Si_Al at the CSL interface between NiAl(110) and wurtzite AlN(000-1) with N termination of the AlN, most favorable segregation site, 1 solute per 0.93 nm², supercell with 8:11 surface cells, rotation angle 12.4°, in-plane strains in AlN of 3.7% and -2.7% by r²SCAN (remark: an idealized interface, with no sites tried inside the AlN) => shortest Si–Ni interatomic distance involving the solute 2.26 Å, shortest Si–Al interatomic distance involving the solute 2.57 Å, QTAIM charge of the Si solute -0.14 e, Voronoi volume of the Si solute 12.9 Å³